Simulation summary

Compound	Space group	System	Method	Remark	Result	experiment
monoclinic cesium lanthanum cerium sulfide (Cs2La2CeS6)	C2/m	-	r2SCAN+rVV10	-	mean on-site interatomic force constant (IFC) for Cs 29 N/m; mean on-site interatomic force constant (IFC) for La 128 N/m; mean on-site interatomic force constant (IFC) for Ce 181 N/m; mean on-site interatomic force constant (IFC) for S 80 N/m	-
V2O3	Iba2	-	r2SCAN+U	-	rms vibrational amplitude of V in the a direction at 298 K 0.059 Å; root mean square displacement (RMSD) of V along the crystallographic b axis at 298 K 0.058 Å; rms thermal displacement of V atoms parallel to c at 298 K 0.060 Å; rms vibrational amplitude of O in the a direction at 298 K 0.068 Å; root mean square displacement (RMSD) of O along the crystallographic b axis at 298 K 0.067 Å; rms thermal displacement of O atoms parallel to c at 298 K 0.068 Å	-
cubic gallium phosphide	-	-	r²SCAN	-	largest longitudinal piezoelectric stress constant 0.17 C/m²; largest longitudinal piezoelectric modulus d 1.1 pC/N; highest piezoelectric d constant for shear deformation 2.0 pC/N; magnitude of the piezoelectric charge constant under hydrostatic pressure 0.0 pC/N; longitudinal g_max 11.3 mV m/N; maximum k_t² 0.1 %	-
wurtzite-derived beryllium silicon nitride	-	negative charge carriers (e⁻)	HSE06 with spin–orbit coupling	-	maximum power factor divided by relaxation time at 300 K 9.8 ×10¹⁰ W/(m K² s); maximum power factor divided by relaxation time at 600 K 35 ×10¹⁰ W/(m K² s); maximum power factor divided by relaxation time at 900 K 67 ×10¹⁰ W/(m K² s)	-
NiGaO3	P-1	-	HSE06	-	ion-clamped dielectric constant 5.94; refractive index n 2.44; birefringence 0.413; normal-incidence reflectance below the band gap 0.175; electronic part of the polarisability (α_el) 7.01 Å³ per formula unit	-
monoclinic AuO8RhS2	C2/m	-	HSE06	-	ion-clamped dielectric constant 3.39; refractive index n 1.84; birefringence 0.149; normal-incidence reflectance below the band gap 0.088; electronic part of the polarisability (α_el) 17.7 Å³ per formula unit	-
CdS	P63mc	at 300 K	r2SCAN+rVV10	-	phonon thermal conductivity (κ_ph) 9.0 W/(m K); κ_L (isotopically pure) 9.3 W/(m K); κ_ph with boundary scattering for 100 nm grains 4.4 W/(m K); lattice thermal diffusivity 5.9 mm²/s; heat capacity at constant volume (C_v) 1.53 MJ/(m³ K); heat-capacity-weighted anharmonic phonon linewidth as a percentage of frequency 0.91	CdS (phase not stated): thermal conductivity 0.16 W/(cm K), or 16 W/(m K) (300 K, lattice part)
TeSe2	C2	-	r2SCAN and r2SCAN+rVV10	signs depend on the cell's orientation	linear EO (Pockels) coefficient r22 -19.7 pm/V; linear EO (Pockels) coefficient r61 8.15 pm/V; linear EO (Pockels) coefficient r12 5.71 pm/V; linear EO (Pockels) coefficient r63 4.56 pm/V; linear EO (Pockels) coefficient r32 -2.48 pm/V; linear EO (Pockels) coefficient r43 -2.37 pm/V	-